First-principles data

At the GGA-PBE level, the (10-10) surface of NiAs-type CrTe (P63/mmc) (7.2 Å film) (remark: doubtful) shows a DOS near E_F (about ±0.2 eV) of 0.320 states/eV per atom and a spin polarization near the Fermi level of 71.11 %. At the DFT-LDA level, a neutral V_Li center (2-fold site) in alpha-lithium nitride (32-atom host supercell) (remark: doubtful) shows a cell spin magnetic moment of 0.902 Bohr magnetons. At the MACE-MPA-0 (machine-learned potential) level, ordered Mg0.75Zn0.25GeO3 (C2) shows a polycrystalline shear wave velocity of 3.679 km s⁻¹ and a Debye characteristic temperature from elastic data of 541.8 K. At the PET-OMat-S (machine-learned potential) level, a neutral Ge_i center in Si2GeN4 (P1) (pure-element reservoirs, 28-atom supercell) shows a ΔE_f of 4.57 eV. According to DFT-LDA, a Hf_Ta center in VTaC2 (R-3m) (Hf doping level: 25%) has a DOS near E_F (about ±0.4 eV) of 0.433 states/eV per atom. According to PBE+D3(BJ), KAuS (Cmcm) has a calculated largest spacing between adjacent energy levels near the Fermi level of 2.088 eV and a calculated E_LUMO − E_HOMO of 2.088 eV. According to GGA-PBEsol, a Br_S center (site 1 of 2) in a sheet of Hf3S4Se2 (Br doping level: 8.33%) (remark: doubtful) has a cell spin magnetic moment of 0.461 Bohr magnetons and a largest on-site spin moment of 0.028 Bohr magnetons. At the GGA-PBEsol level, a neutral In_i center in Au2In3Sn (R3m) (pure-element reservoirs, 24-atom supercell) shows a ΔE_f of 1.62 eV. According to GGA-PBEsol, the (10-10) face of L11 CoPt (film thickness 6.2 Å) has a DOS near E_F (about ±0.2 eV) of 1.273 states/eV per atom, a spin polarization near the Fermi level of -64.28 % and a largest on-site spin moment of 1.946 Bohr magnetons. According to GGA-PBE, the (110) surface of B19 MoIr (Pmma) (10.6 Å film) has a work function Φ of 4.47 eV. According to PBE+D4, the (110) face of sodium carbide (I41/acd) (film thickness 4.8 Å) (remark: doubtful: it includes the strain energy of another functional's geometry) has a surface formation energy of 0.45 J/m^2. According to PET-OMat-S (machine-learned potential), AgAl (P-6m2) has an E_f of -0.06 eV per atom. At the DFT-LDA level, As substituting for Si in Pt3PdSi2 (C222) (25% As) shows a DOS near E_F (about ±0.4 eV) of 0.316 states/eV per atom. According to PBE+D2, the (001) face of B20 ruthenium monosilicide (film thickness 9.4 Å) has a work function Φ of 4.60 eV. At the PBE+D3(BJ) level, a P_S center in ordered GaTe0.25Se0.5S0.25 (P3m1) (on 1 of 4 sublattice sites) (remark: doubtful) shows a cell spin magnetic moment of 0.166 Bohr magnetons and a largest on-site spin moment of 0.017 Bohr magnetons. At the GGA-PBE level, FePtNi (P3m1) shows a DOS near E_F (about ±0.2 eV) of 0.896 states/eV per atom, a ⟨v_F⟩ of 3.930 10⁵ m/s, a spin polarization near the Fermi level of -58.97 % and a largest on-site spin moment of 2.830 Bohr magnetons.